Computed values

We ran r2SCAN+D4 on Ga1 Li1 Te2 in P4₁2₁2, #92 and found that its volume is 30.9 Å³ per atom.
We ran GGA-PBE on Be1 Ca1 F4 in I4₁/amd, #141 and found that its density is 2.77 g/cm³ and its cohesive energy is 5.33 eV/atom.
When Cl13 Fe3 Rb3 in P2, #3 is calculated with r2SCAN+rVV10, the volume is 29.5 Å³ per atom.
When Cl6 Kr1 Ta1 Tl1 in F-43m, #216 is calculated with an optimally tuned hybrid (PBE-based, with a spin-orbit correction), the calculated excess of the least direct gap over the band gap, by the optimally tuned hybrid is 0.00 eV.